Computed values

According to r2SCAN, V15Au (Pmmm) has an EFG Vzz (Au) of 2.06 ×10²¹ V/m², an EFG asymmetry parameter η at the Au site of 0.63, a magnitude of e²qQ/h at the Au site of 27.2 MHz and a highest Au NQR frequency of 14.5 MHz.

According to r2SCAN, BaCaAuN (Cmcm) has an EFG Vzz (Au) of 10.8 ×10²¹ V/m², an EFG asymmetry parameter η at the Au site of 0.73, a magnitude of e²qQ/h at the Au site of 143 MHz and a highest Au NQR frequency of 77.4 MHz.

According to r2SCAN, La2MgIn2 (P4/mbm) has an EFG Vzz (La) of 7.41 ×10²¹ V/m², an EFG asymmetry parameter η at the La site of 0.35, a magnitude of e²qQ/h at the La site of 36.9 MHz, a highest La NQR frequency of 7.81 MHz, an EFG Vzz (Mg) of 1.28 ×10²¹ V/m² and an EFG asymmetry parameter η at the Mg site of 0.00.

According to r2SCAN, Cs3HgSn4 (Pmmn) has an EFG Vzz (Hg) of -32.3 ×10²¹ V/m², an EFG asymmetry parameter η at the Hg site of 0.72, a magnitude of e²qQ/h at the Hg site of 303 MHz and a highest Hg NQR frequency of 164 MHz.

At the r2SCAN level, AuSn2P (R3m) shows an EFG Vzz (Au) of -9.58 ×10²¹ V/m², an EFG asymmetry parameter η at the Au site of 0.00, a magnitude of e²qQ/h at the Au site of 127 MHz and a highest Au NQR frequency of 63.3 MHz.

At the r2SCAN level, ScMg2Ir2 (Cmmm) shows an EFG Vzz (Ir) of 18.0 ×10²¹ V/m², an EFG asymmetry parameter η at the Ir site of 0.21, a magnitude of e²qQ/h at the Ir site of 355 MHz and a highest Ir NQR frequency of 179 MHz.

At the r2SCAN level, YPt3Al9 (R32) shows an EFG Vzz (Pt) of 4.24 ×10²¹ V/m² and an EFG asymmetry parameter η at the Pt site of 0.09.

At the r2SCAN level, Sr2Pt2Cu (Immm) shows an EFG Vzz (Pt) of -33.5 ×10²¹ V/m² and an EFG asymmetry parameter η at the Pt site of 0.95.

At the r2SCAN level, IrPdPt2 (P4/mmm) shows an EFG Vzz (Pt) of -0.66 ×10²¹ V/m² and an EFG asymmetry parameter η at the Pt site of 0.00.

At the r2SCAN level, Sc2AuAl3 (Pmm2) shows an EFG Vzz (Au) of 33.8 ×10²¹ V/m², an EFG asymmetry parameter η at the Au site of 0.21, a magnitude of e²qQ/h at the Au site of 446 MHz and a highest Au NQR frequency of 225 MHz.

According to r2SCAN, RbFeIrAs2 (I-4m2) has an EFG Vzz (Ir) of 12.1 ×10²¹ V/m², an EFG asymmetry parameter η at the Ir site of 0.01, a magnitude of e²qQ/h at the Ir site of 239 MHz and a highest Ir NQR frequency of 119 MHz.

According to r2SCAN, Mg2IrZn6 (P42/mnm) has an EFG Vzz (Ir) of -3.37 ×10²¹ V/m² and an EFG asymmetry parameter η at the Ir site of 0.66.